First-principles data

r2SCAN meta-GGA gives K2Si2O5 (Cc) a mean Bader charge (K) of 0.87 e, a mean Bader charge (Si) of 3.32 e and a mean Bader charge (O) of -1.68 e.

r2SCAN meta-GGA predicts that Pd2Pt8Ge (C2/m) has a mean Bader charge (Pd) of 0.12 e, a mean Bader charge (Pt) of -0.14 e and a mean Bader charge (Ge) of 0.87 e.